Calculated properties

Task: estimate the PBE+D3(BJ) result for a Sb_Se center (next to 3 Mo) in monoclinic Mo2S3Se3W (Cm) (1 in every 9 substituted).
Answer: a 12.38 angstrom, b 3.238 angstrom, unit-cell parameter c 9.665 angstrom, average distance from the dopant site to its 3 nearest neighbors 2.733 angstrom and volume change per atom 0.316 %